EAM (force field) predicts that Ti6PdPt in Pm-3 (+2.25% biaxial strain in the (110) plane) has a min. optical phonon freq. at Γ (imag. as negative) of 59.65 1/cm. HSE06+D3 gives monoclinic HgPtCl6 in C2/m (ε_[001] = +1.5%, uniaxial) a min. optical phonon freq. at Γ (imag. as negative) of 28.22 1/cm. Experiment gives unstrained SiO2 (amorphous) an electronic permittivity of 2.25. Experiment gives unstrained SiO2 (quartz, P3121) a refractive index of 1.553 (at 589.3 nm, 293 K). r2SCAN+D3(BJ)-ATM gives SiO2 in P21/c (-2.4% biaxial strain in the (001) plane) a min. optical phonon freq. at Γ (imag. as negative) of 48.33 1/cm, an average ε∞ of 2.304 and a long-wavelength refractive index n∞ averaged over polarisation directions of 1.518. r²SCAN gives tetragonal Cu2ZnI4 in I-42m (uniaxial [100] strain of +2%, laterally clamped) a min. optical phonon freq. at Γ (imag. as negative) of 49.50 1/cm, an average ε∞ of 4.940 and a long-wavelength refractive index n∞ averaged over polarisation directions of 2.223. PBEsol predicts that tetragonal VRu2Zn in P4/mmm (4 GPa) has a min. optical phonon freq. at Γ (imag. as negative) of 58.06 1/cm. SevenNet-l3i5+D3(BJ) (machine-learned potential) predicts that triclinic C2BrNO in P-1 (4.5 GPa) has a min. optical phonon freq. at Γ (imag. as negative) of 46.55 1/cm. PBEsol gives cubic ordered Ta0.5Nb0.5Al2 in F-43m a min. optical phonon freq. at Γ (imag. as negative) of 115.2 1/cm, a dimensionless electron–phonon coupling λel-ph of 0.634 and an electron mean free path at 300 K of 3.989 nm. PBEsol gives A15 V3Ir (biaxial ε∥ = +1.2%, (111) plane) a min. optical phonon freq. at Γ (imag. as negative) of 133.0 1/cm. rVV10 predicts that triclinic SnGe2S5Te in P1 (constrained to the Hf2SnS5Te lattice) has a min. optical phonon freq. at Γ (imag. as negative) of 45.05 1/cm. GFN1-xTB (tight binding) predicts that orthorhombic Si2Ge3C in Imm2 (biaxial ε∥ = +0.5%, (001) plane) has a min. optical phonon freq. at Γ (imag. as negative) of 74.91 1/cm. BEEF-vdW predicts that cubic MgYZnGa in F-43m has a min. optical phonon freq. at Γ (imag. as negative) of 125.4 1/cm. r²SCAN predicts that orthorhombic Nb in Fddd (biaxial ε∥ = +1.5%, (010) plane) has a min. optical phonon freq. at Γ (imag. as negative) of 51.23 1/cm. r²SCAN predicts that ZnTiF6 in Fm-3m has a min. optical phonon freq. at Γ (imag. as negative) of -44.04 1/cm, an average ε∞ of 2.367, a long-wavelength refractive index n∞ averaged over polarisation directions of 1.538 and an extraordinary minus ordinary refractive index of 0.000. r²SCAN gives orthorhombic GaInNAs in Pmn2_1 (biaxial ε∥ = -3%, (001) plane) a min. optical phonon freq. at Γ (imag. as negative) of 70.11 1/cm. r²SCAN gives Sc2HfCu in P4/mmm a min. optical phonon freq. at Γ (imag. as negative) of 100.2 1/cm. PBEsol gives In2Al4P3As3 in P3m1 (-2% biaxial strain in the (0001) plane) a min. optical phonon freq. at Γ (imag. as negative) of 32.79 1/cm.